Relaxed structures from a DFT study of Fe on Hf's site at the coherent twin boundary through the cations on (111) in HfN (Fm-3m)

They can include metastable forms and reference structures, such as a clean host or a free molecule. Learned potentials proposed many of the starting structures, and made any amorphous part.

A guest at one site (FeHf125N126, net moment 2.9 μB), relaxed in r2SCAN:
252
Lattice="9.6 0 0 -4.8 8.3139 0 0 0 36.7369" pbc="T T T"
Hf -0.017 3.703 1.242
Hf 6.416 3.703 1.242
Hf -1.6 6.445 1.242
Hf 1.593 0.918 1.258
Hf 4.806 0.918 1.258
Hf 8 0.916 1.257
Hf 3.2 3.701 1.258
Hf 1.605 6.467 1.257
Hf 4.794 6.467 1.257
N 3.2 1.845 2.544
N 3.2 7.388 2.52
N 0.021 1.862 2.561
N 6.378 1.862 2.561
N -1.6 4.617 2.583
N 1.596 4.59 2.561
N 4.803 4.59 2.561
N -3.176 7.398 2.561
N -0.025 7.398 2.561
Hf 8 2.747 3.845
Hf 0.019 5.551 3.845
Hf 3.2 5.579 3.821
Hf 6.38 5.551 3.845
Hf 1.633 8.292 3.821
Hf 4.766 8.292 3.821
Hf 3.2 0.033 3.898
Hf 1.63 2.751 3.898
Hf 4.769 2.751 3.898
N 1.523 0.878 5.143
N 4.876 0.878 5.143
N 3.2 3.781 5.143
N 8 0.939 5.19
N -0.002 3.693 5.183
N 6.401 3.693 5.183
N -1.6 6.463 5.183
N 1.584 6.455 5.19
N 4.815 6.455 5.19
Fe 3.2 1.845 6.16
Hf 3.2 7.388 6.44
Hf 0.048 1.849 6.499
Hf 6.351 1.849 6.499
Hf -1.6 4.617 6.497
Hf 1.621 4.573 6.499
Hf 4.778 4.573 6.499
Hf -3.173 7.428 6.499
Hf -0.028 7.428 6.499
N 1.593 2.773 7.735
N 4.806 2.773 7.735
N 8 2.755 7.718
N 0.012 5.548 7.718
N 3.2 5.539 7.729
N 6.387 5.548 7.718
N -4.799 8.312 7.729
N -1.6 8.304 7.735
N 1.599 8.312 7.729
Hf 1.622 0.934 9.093
Hf 4.777 0.934 9.093
Hf 8 0.913 9.112
Hf -0.017 3.702 9.131
Hf 3.2 3.667 9.093
Hf 6.416 3.702 9.131
Hf -1.6 6.445 9.131
Hf 1.607 6.468 9.112
Hf 4.792 6.468 9.112
N 0.002 -0.001 10.509
N 6.397 -0.001 10.509
N 1.592 2.774 10.504
N 4.807 2.774 10.504
N 8 2.769 10.508
N 0 5.541 10.508
N 3.2 5.537 10.509
N 6.399 5.541 10.508
N -1.6 8.303 10.504
Hf -0.001 1.842 11.752
Hf 3.2 1.845 11.752
Hf 6.4 1.842 11.752
Hf -1.6 4.617 11.792
Hf 1.602 4.618 11.752
Hf 4.797 4.618 11.752
Hf -3.203 7.389 11.752
Hf 0.002 7.389 11.752
Hf 3.2 7.388 11.772
N 1.602 0.923 13.055
N 4.797 0.923 13.055
N 8 0.924 13.055
N 0.007 3.689 13.053
N 3.2 3.69 13.055
N 6.392 3.689 13.053
N -1.6 6.472 13.053
N 1.597 6.463 13.055
N 4.802 6.463 13.055
Hf 1.593 2.773 14.388
Hf 4.806 2.773 14.388
Hf 8 2.767 14.389
Hf 0.002 5.542 14.389
Hf 3.2 5.539 14.388
Hf 6.397 5.542 14.389
Hf -4.799 8.312 14.388
Hf -1.6 8.304 14.388
Hf 1.599 8.312 14.388
N 0 1.844 15.694
N 3.2 1.845 15.683
N 6.399 1.844 15.694
N -1.6 4.617 15.693
N 1.601 4.617 15.694
N 4.798 4.617 15.694
N -3.202 7.389 15.694
N 0.001 7.389 15.694
N 3.2 7.388 15.692
Hf 1.602 0.923 16.989
Hf 4.797 0.923 16.989
Hf 8 0.924 16.988
Hf 0.002 3.692 16.99
Hf 3.2 3.69 16.989
Hf 6.397 3.692 16.99
Hf -1.6 6.467 16.99
Hf 1.598 6.463 16.988
Hf 4.802 6.463 16.988
N -1.6 2.771 18.3
N 1.599 2.77 18.302
N 4.8 2.77 18.302
N -3.199 5.54 18.3
N -0.002 5.54 18.3
N 3.2 5.542 18.298
N -1.6 8.311 18.302
N 1.601 8.311 18.298
N 4.798 8.311 18.298
Hf -0.001 1.843 19.611
Hf 3.2 1.845 19.606
Hf 6.4 1.843 19.611
Hf -1.6 4.617 19.61
Hf 1.601 4.618 19.611
Hf 4.798 4.618 19.611
Hf -3.202 7.388 19.611
Hf 0.002 7.388 19.611
Hf 3.2 7.388 19.612
N 1.602 0.923 20.908
N 4.798 0.923 20.908
N 8 0.923 20.909
N 0 3.692 20.906
N 3.2 3.69 20.908
N 6.399 3.692 20.906
N -1.6 6.465 20.906
N 1.598 6.463 20.909
N 4.801 6.463 20.909
Hf -1.6 2.772 22.215
Hf 1.599 2.769 22.215
Hf 4.8 2.769 22.215
Hf -3.198 5.539 22.215
Hf -0.003 5.539 22.215
Hf 3.2 5.542 22.212
Hf -1.6 8.312 22.215
Hf 1.601 8.311 22.212
Hf 4.798 8.311 22.212
N 0 1.843 23.545
N 3.2 1.845 23.546
N 6.399 1.843 23.545
N -1.6 4.617 23.546
N 1.602 4.617 23.545
N 4.797 4.617 23.545
N -3.202 7.39 23.545
N 0.002 7.39 23.545
N 3.2 7.388 23.546
Hf 1.6 0.922 24.839
Hf 4.799 0.922 24.839
Hf 8 0.922 24.836
Hf -0.002 3.694 24.833
Hf 3.2 3.692 24.839
Hf 6.401 3.694 24.833
Hf -1.6 6.462 24.833
Hf 1.599 6.464 24.836
Hf 4.8 6.464 24.836
N 1.598 2.77 26.1
N 4.801 2.77 26.1
N 8 2.77 26.101
N -0.001 5.54 26.101
N 3.2 5.541 26.098
N 6.4 5.54 26.101
N -1.6 8.31 26.1
N 1.6 8.311 26.098
N 4.799 8.311 26.098
Hf 0 1.845 27.491
Hf 3.2 1.845 27.492
Hf 6.399 1.845 27.491
Hf -1.6 4.617 27.492
Hf 1.6 4.616 27.491
Hf 4.799 4.616 27.491
Hf -3.2 7.388 27.491
Hf -0.001 7.388 27.491
Hf 3.2 7.388 27.492
N 3.2 0.001 28.884
N 1.602 2.767 28.884
N 4.797 2.767 28.884
N 8 2.765 28.885
N 0.003 5.542 28.885
N 3.2 5.541 28.879
N 6.396 5.542 28.885
N 1.6 8.312 28.879
N 4.799 8.312 28.879
Hf 1.595 0.919 30.143
Hf 4.805 0.919 30.143
Hf 8 0.916 30.143
Hf 0.001 3.692 30.131
Hf 3.2 3.699 30.143
Hf 6.398 3.692 30.131
Hf -1.6 6.465 30.131
Hf 1.604 6.467 30.144
Hf 4.795 6.467 30.144
N 3.2 1.845 31.426
N 0.003 1.856 31.435
N 6.396 1.856 31.435
N -1.6 4.617 31.44
N 1.592 4.608 31.435
N 4.807 4.608 31.435
N -3.189 7.386 31.435
N -0.012 7.386 31.435
N 3.2 7.388 31.434
Hf 3.2 0.008 32.776
Hf 1.608 2.764 32.775
Hf 4.791 2.764 32.775
Hf 8 2.756 32.771
Hf 0.011 5.547 32.77
Hf 3.2 5.546 32.762
Hf 6.388 5.547 32.77
Hf 1.604 8.309 32.763
Hf 4.795 8.309 32.763
N 1.59 0.916 34.072
N 4.809 0.916 34.072
N 8 0.923 34.081
N -0.009 3.698 34.06
N 3.2 3.704 34.072
N 6.408 3.698 34.06
N -1.6 6.454 34.06
N 1.598 6.463 34.081
N 4.801 6.463 34.081
Hf 3.2 1.845 35.365
Hf 0.006 1.856 35.369
Hf 6.393 1.856 35.369
Hf -1.6 4.617 35.383
Hf 1.593 4.605 35.369
Hf 4.806 4.605 35.369
Hf -3.187 7.388 35.369
Hf -0.013 7.388 35.369
Hf 3.2 7.388 35.356
N 3.2 0.004 36.694
N 1.605 2.766 36.693
N 4.794 2.766 36.693
N 8 2.751 36.675
N 0.015 5.549 36.675
N 3.2 5.542 36.667
N 6.384 5.549 36.675
N 1.601 8.311 36.667
N 4.798 8.311 36.667

A guest at one site (FeHf125N126, net moment 2.9 μB), relaxed in r2SCAN:
252
Lattice="9.6 0 0 -4.8 8.3139 0 0 0 36.7369" pbc="T T T"
Hf -0.002 3.742 1.226
Hf -1.561 6.442 1.226
Hf 1.556 6.442 1.226
Hf 1.581 0.913 1.288
Hf 4.797 0.919 1.253
Hf 8.014 0.913 1.288
Hf 3.194 3.696 1.253
Hf 6.401 3.696 1.254
Hf 4.797 6.485 1.288
N -0.003 1.861 2.529
N -3.19 7.382 2.529
N 3.185 7.382 2.529
N 3.2 1.848 2.556
N 6.395 1.848 2.555
N -1.619 4.608 2.563
N 1.614 4.608 2.563
N 4.797 4.615 2.555
N -0.002 7.409 2.563
Hf -1.574 2.738 3.834
Hf 1.569 2.738 3.834
Hf -0.003 5.542 3.829
Hf -3.216 5.583 3.834
Hf 3.211 5.583 3.834
Hf -1.645 8.304 3.834
Hf 1.64 8.304 3.834
Hf 4.798 2.77 3.858
Fe 4.797 8.313 4.077
N 4.797 0.924 5.171
N 1.659 0.959 5.188
N 7.936 0.959 5.188
N -0.002 3.697 5.171
N 3.199 3.693 5.171
N 6.396 3.693 5.171
N 4.798 6.394 5.188
N -1.6 6.464 5.171
N 1.595 6.464 5.171
Hf -0.003 1.819 6.425
Hf -3.226 7.403 6.425
Hf 3.222 7.403 6.424
Hf 3.204 1.85 6.516
Hf 6.391 1.85 6.516
Hf -1.606 4.616 6.466
Hf 1.601 4.616 6.466
Hf 4.798 4.61 6.516
Hf -0.002 7.393 6.466
N -1.588 2.764 7.714
N 1.583 2.764 7.714
N 4.798 2.77 7.734
N -0.003 5.542 7.714
N -3.201 5.557 7.714
N 3.196 5.557 7.714
N -1.615 8.304 7.714
N 1.61 8.304 7.714
N 4.797 8.313 7.723
Hf 1.595 0.921 9.109
Hf 4.797 0.917 9.115
Hf 8 0.921 9.109
Hf -0.003 3.695 9.109
Hf 3.192 3.697 9.115
Hf 6.403 3.697 9.115
Hf -1.602 6.465 9.109
Hf 1.597 6.465 9.109
Hf 4.797 6.469 9.109
N 3.197 0.003 10.502
N 6.398 0.003 10.502
N 1.601 2.768 10.502
N 4.797 2.77 10.504
N 7.994 2.768 10.502
N -0.003 5.542 10.501
N 3.201 5.54 10.502
N 6.394 5.54 10.502
N 4.798 8.313 10.504
Hf -0.002 1.848 11.765
Hf 3.197 1.847 11.776
Hf 6.398 1.847 11.776
Hf -1.601 4.619 11.77
Hf 1.596 4.619 11.77
Hf 4.798 4.618 11.776
Hf -3.201 7.388 11.765
Hf -0.003 7.387 11.77
Hf 3.196 7.388 11.765
N 1.594 0.921 13.059
N 4.798 0.921 13.057
N 8.001 0.921 13.059
N -0.003 3.691 13.058
N 3.196 3.695 13.057
N 6.399 3.695 13.057
N -1.605 6.467 13.058
N 1.6 6.467 13.058
N 4.797 6.469 13.059
Hf 3.2 0 14.388
Hf 6.395 0 14.388
Hf 1.599 2.772 14.388
Hf 4.797 2.77 14.388
Hf 7.996 2.772 14.388
Hf -0.002 5.542 14.386
Hf 3.197 5.54 14.388
Hf 6.398 5.54 14.388
Hf 4.798 8.313 14.39
N -0.003 1.848 15.694
N 3.197 1.846 15.697
N 6.398 1.846 15.697
N -1.601 4.619 15.697
N 1.596 4.619 15.697
N 4.798 4.619 15.697
N -3.201 7.389 15.694
N -0.003 7.388 15.697
N 3.196 7.389 15.694
Hf 1.596 0.922 16.994
Hf 4.798 0.924 16.994
Hf 7.999 0.922 16.994
Hf -0.003 3.692 16.995
Hf 3.198 3.694 16.994
Hf 6.397 3.694 16.994
Hf -1.604 6.466 16.995
Hf 1.599 6.466 16.995
Hf 4.797 6.467 16.994
N 3.198 0 18.304
N 6.397 0 18.304
N 1.599 2.771 18.304
N 4.797 2.77 18.306
N 7.996 2.771 18.304
N -0.003 5.542 18.299
N 3.198 5.541 18.304
N 6.397 5.541 18.304
N 4.798 8.313 18.306
Hf -0.003 1.848 19.612
Hf 3.197 1.846 19.613
Hf 6.398 1.846 19.613
Hf -1.6 4.62 19.613
Hf 1.595 4.62 19.613
Hf 4.798 4.619 19.613
Hf -3.201 7.389 19.612
Hf -0.003 7.386 19.613
Hf 3.196 7.389 19.612
N 1.596 0.922 20.911
N 4.798 0.923 20.908
N 7.999 0.922 20.911
N -0.003 3.692 20.913
N 3.198 3.694 20.908
N 6.397 3.694 20.908
N -1.604 6.466 20.913
N 1.599 6.467 20.913
N 4.797 6.467 20.911
Hf 3.199 0.001 22.219
Hf 6.396 0.001 22.219
Hf 1.6 2.771 22.219
Hf 4.797 2.77 22.222
Hf 7.995 2.771 22.219
Hf -0.003 5.542 22.216
Hf 3.198 5.539 22.219
Hf 6.397 5.539 22.219
Hf 4.798 8.313 22.22
N -0.003 1.847 23.548
N 3.195 1.845 23.55
N 6.4 1.845 23.55
N -1.601 4.619 23.549
N 1.596 4.619 23.549
N 4.798 4.621 23.55
N -3.202 7.389 23.548
N -0.003 7.387 23.549
N 3.197 7.389 23.548
Hf 1.598 0.923 24.841
Hf 4.797 0.924 24.837
Hf 7.997 0.923 24.841
Hf -0.002 3.694 24.839
Hf 3.199 3.693 24.837
Hf 6.396 3.693 24.837
Hf -1.603 6.466 24.839
Hf 1.598 6.466 24.839
Hf 4.797 6.465 24.841
N 1.598 2.771 26.103
N 4.797 2.77 26.106
N 7.997 2.771 26.103
N -0.003 5.542 26.104
N 3.197 5.541 26.103
N 6.398 5.541 26.103
N -1.602 8.313 26.103
N 1.597 8.313 26.103
N 4.797 8.313 26.101
Hf -0.003 1.846 27.495
Hf 3.197 1.847 27.495
Hf 6.398 1.847 27.495
Hf -1.603 4.618 27.495
Hf 1.598 4.618 27.495
Hf 4.797 4.618 27.495
Hf -3.203 7.389 27.495
Hf -0.003 7.39 27.495
Hf 3.198 7.389 27.495
N 3.195 0 28.887
N 6.4 0 28.887
N 1.597 2.768 28.887
N 4.797 2.77 28.891
N 7.998 2.768 28.887
N -0.003 5.542 28.888
N 3.2 5.543 28.887
N 6.395 5.543 28.887
N 4.797 8.313 28.883
Hf 1.595 0.922 30.146
Hf 4.797 0.919 30.14
Hf 8 0.922 30.146
Hf -0.003 3.696 30.14
Hf 3.194 3.696 30.14
Hf 6.401 3.696 30.14
Hf -1.601 6.465 30.14
Hf 1.596 6.465 30.14
Hf 4.798 6.468 30.146
N -0.003 1.85 31.436
N 3.203 1.85 31.435
N 6.392 1.85 31.435
N -1.609 4.614 31.439
N 1.604 4.614 31.439
N 4.797 4.611 31.435
N -3.199 7.387 31.436
N -0.002 7.396 31.439
N 3.194 7.387 31.436
Hf 3.191 0 32.773
Hf 6.404 0 32.773
Hf 1.595 2.765 32.773
Hf 4.798 2.77 32.778
Hf 8 2.765 32.773
Hf -0.003 5.542 32.757
Hf 3.201 5.547 32.773
Hf 6.394 5.547 32.773
Hf 4.797 8.313 32.777
N 1.6 0.924 34.081
N 4.797 0.918 34.067
N 7.995 0.924 34.081
N -0.003 3.697 34.074
N 3.193 3.697 34.067
N 6.402 3.697 34.067
N -1.6 6.464 34.074
N 1.595 6.464 34.074
N 4.797 6.462 34.081
Hf -0.003 1.843 35.37
Hf 3.203 1.85 35.371
Hf 6.392 1.85 35.371
Hf -1.606 4.616 35.373
Hf 1.601 4.616 35.373
Hf 4.797 4.612 35.371
Hf -3.205 7.391 35.37
Hf -0.003 7.393 35.373
Hf 3.2 7.391 35.37
N -0.003 5.542 36.624
N 3.183 0 36.688
N 6.412 0 36.688
N 1.591 2.758 36.688
N 4.797 2.77 36.689
N 8.004 2.758 36.688
N 3.205 5.554 36.688
N 6.39 5.554 36.688
N 4.797 8.313 36.688

A guest at one site (FeHf125N126, net moment 3.1 μB), relaxed in r2SCAN:
252
Lattice="9.6 0 0 -4.8 8.3139 0 0 0 36.7369" pbc="T T T"
Fe 1.6 0.924 1.167
Hf 1.6 6.466 1.222
Hf 4.755 0.924 1.254
Hf 8.045 0.924 1.254
Hf 0.022 3.656 1.254
Hf 3.178 3.656 1.254
Hf 6.4 3.695 1.263
Hf -1.623 6.505 1.254
Hf 4.823 6.505 1.254
N 6.4 1.83 2.519
N -1.585 4.627 2.519
N 1.6 4.625 2.541
N 4.785 4.627 2.519
N 0.006 7.387 2.541
N 3.194 7.387 2.541
N -0.022 1.86 2.571
N 3.222 1.86 2.571
N -3.2 7.365 2.571
Hf 0.023 0.013 3.803
Hf 3.177 0.013 3.803
Hf 6.4 0.008 3.841
Hf 1.6 2.745 3.803
Hf -0.007 5.539 3.841
Hf 3.207 5.539 3.841
Hf 4.851 2.801 3.868
Hf 7.949 2.801 3.868
Hf 6.4 5.483 3.868
N 1.6 0.924 5.171
N 4.779 0.914 5.165
N 8.021 0.914 5.165
N 0.019 3.682 5.165
N 3.181 3.682 5.165
N 6.4 3.695 5.223
N -1.602 6.489 5.165
N 1.6 6.466 5.166
N 4.802 6.489 5.165
Hf -0.002 1.849 6.47
Hf 3.202 1.849 6.47
Hf 6.4 1.859 6.457
Hf -1.61 4.613 6.457
Hf 1.6 4.629 6.477
Hf 4.81 4.613 6.457
Hf -3.2 7.388 6.47
Hf 0.009 7.385 6.477
Hf 3.191 7.385 6.477
N 0 0 7.718
N 3.2 0 7.718
N 6.4 0.006 7.724
N -1.6 2.771 7.729
N 1.6 2.771 7.718
N 4.8 2.771 7.729
N -3.2 5.542 7.729
N -0.005 5.54 7.724
N 3.205 5.54 7.724
Hf 1.6 0.924 9.115
Hf 4.799 0.924 9.115
Hf 8.001 0.924 9.115
Hf 0.001 3.695 9.115
Hf 3.199 3.695 9.115
Hf 6.4 3.695 9.122
Hf -1.6 6.467 9.115
Hf 1.6 6.466 9.118
Hf 4.8 6.467 9.115
N -1.598 2.77 10.508
N 1.6 2.774 10.506
N 4.798 2.77 10.508
N -3.2 5.545 10.508
N 0.002 5.544 10.507
N 3.198 5.544 10.507
N -1.598 8.313 10.506
N 1.6 8.312 10.507
N 4.798 8.313 10.506
Hf 0.001 1.847 11.769
Hf 3.199 1.847 11.769
Hf 6.4 1.847 11.768
Hf -1.599 4.619 11.768
Hf 1.6 4.619 11.775
Hf 4.799 4.619 11.768
Hf -3.2 7.391 11.769
Hf 0 7.39 11.775
Hf 3.2 7.39 11.775
N 1.6 0.924 13.06
N 4.801 0.926 13.061
N 7.999 0.926 13.061
N -0.002 3.695 13.061
N 3.203 3.695 13.061
N 6.4 3.695 13.061
N -1.602 6.464 13.061
N 1.6 6.466 13.061
N 4.802 6.464 13.061
Hf 0 0 14.39
Hf 3.2 0 14.39
Hf -1.6 2.771 14.392
Hf 1.6 2.771 14.39
Hf 4.8 2.771 14.392
Hf -3.2 5.543 14.392
Hf 0.002 5.544 14.392
Hf 3.198 5.544 14.392
Hf 1.6 8.312 14.392
N 0.001 1.847 15.699
N 3.199 1.847 15.699
N 6.4 1.847 15.698
N -1.6 4.619 15.698
N 1.6 4.618 15.7
N 4.8 4.619 15.698
N -3.2 7.391 15.699
N -0.001 7.391 15.7
N 3.201 7.391 15.7
Hf 1.6 0.924 16.997
Hf 4.801 0.924 16.996
Hf 7.999 0.924 16.996
Hf -0.001 3.696 16.996
Hf 3.201 3.696 16.996
Hf 6.4 3.695 16.995
Hf -1.6 6.465 16.996
Hf 1.6 6.466 16.995
Hf 4.8 6.465 16.996
N 0 0 18.304
N 3.2 0 18.304
N -1.6 2.771 18.306
N 1.6 2.772 18.304
N 4.8 2.771 18.306
N -3.2 5.542 18.306
N 0.001 5.543 18.307
N 3.199 5.543 18.307
N 1.6 8.313 18.307
Hf 0.001 1.847 19.615
Hf 3.199 1.847 19.615
Hf 6.4 1.848 19.615
Hf -1.601 4.618 19.615
Hf 1.6 4.617 19.616
Hf 4.801 4.618 19.615
Hf -3.2 7.392 19.615
Hf -0.002 7.391 19.616
Hf 3.202 7.391 19.616
N 1.6 0.924 20.915
N 4.801 0.924 20.913
N 7.999 0.924 20.913
N -0.001 3.696 20.913
N 3.201 3.696 20.913
N 6.4 3.695 20.914
N -1.6 6.465 20.913
N 1.6 6.466 20.912
N 4.8 6.465 20.913
Hf 3.201 -0.001 22.22
Hf 6.4 -0.001 22.221
Hf 9.599 -0.001 22.22
Hf -1.599 2.771 22.22
Hf 1.6 2.772 22.22
Hf 4.799 2.771 22.22
Hf -3.2 5.543 22.22
Hf 0 5.543 22.221
Hf 3.2 5.543 22.221
N 0 1.847 23.55
N 3.2 1.847 23.55
N 6.4 1.849 23.55
N -1.601 4.618 23.55
N 1.6 4.618 23.551
N 4.801 4.618 23.55
N -3.2 7.39 23.55
N -0.001 7.391 23.551
N 3.201 7.391 23.551
Hf 1.6 0.924 24.84
Hf 4.8 0.924 24.842
Hf 8 0.924 24.842
Hf 0 3.695 24.842
Hf 3.2 3.695 24.842
Hf 6.4 3.695 24.844
Hf -1.6 6.466 24.842
Hf 1.6 6.466 24.839
Hf 4.8 6.466 24.842
N 0 0 26.105
N 3.2 0 26.105
N -1.599 2.771 26.104
N 1.6 2.771 26.105
N 4.799 2.771 26.104
N -3.2 5.544 26.104
N 0.002 5.543 26.105
N 3.199 5.543 26.105
N 1.6 8.312 26.105
Hf 0 1.847 27.496
Hf 3.2 1.847 27.496
Hf 6.4 1.848 27.496
Hf -1.6 4.619 27.496
Hf 1.6 4.619 27.496
Hf 4.8 4.619 27.496
Hf -3.2 7.39 27.496
Hf 0 7.39 27.496
Hf 3.2 7.39 27.496
N 6.4 0.003 28.89
N 1.6 2.774 28.889
N 4.804 2.774 28.883
N 7.996 2.774 28.883
N -0.002 5.541 28.89
N 3.202 5.541 28.89
N 6.4 5.538 28.883
N -1.598 8.313 28.889
N 4.798 8.313 28.889
Hf 1.6 0.924 30.142
Hf 4.798 0.932 30.144
Hf 8.002 0.932 30.144
Hf -0.006 3.689 30.144
Hf 3.206 3.689 30.144
Hf -1.608 6.464 30.144
Hf 1.6 6.466 30.128
Hf 4.808 6.464 30.144
Hf 6.4 3.695 30.165
N 0.002 1.846 31.446
N 3.198 1.846 31.446
N 6.4 1.832 31.434
N -1.587 4.627 31.434
N 1.6 4.626 31.434
N 4.787 4.627 31.434
N -3.2 7.393 31.446
N 0.006 7.387 31.434
N 3.194 7.387 31.434
Hf 0.001 0 32.775
Hf 3.199 0 32.775
Hf 6.4 0.008 32.778
Hf 1.6 2.771 32.775
Hf 4.812 2.778 32.767
Hf 7.988 2.778 32.767
Hf -0.007 5.538 32.778
Hf 3.207 5.538 32.778
Hf 6.4 5.529 32.767
N 1.6 6.466 34.03
N 1.6 0.924 34.082
N 4.781 0.93 34.082
N 8.019 0.93 34.082
N 0.004 3.676 34.082
N 3.196 3.676 34.082
N 6.4 3.695 34.094
N -1.615 6.479 34.082
N 4.815 6.479 34.082
Hf 1.6 4.656 35.34
Hf 0.032 7.372 35.34
Hf 3.168 7.372 35.34
Hf 0.019 1.837 35.405
Hf 3.181 1.837 35.405
Hf 6.4 1.835 35.366
Hf -1.589 4.625 35.366
Hf 4.789 4.625 35.366
Hf -3.2 7.412 35.405
N 6.4 0.014 36.691
N 1.6 2.813 36.651
N 4.804 2.774 36.68
N 7.996 2.774 36.68
N -0.012 5.536 36.691
N 3.212 5.536 36.691
N 6.4 5.538 36.68
N -1.564 8.293 36.651
N 4.764 8.293 36.651
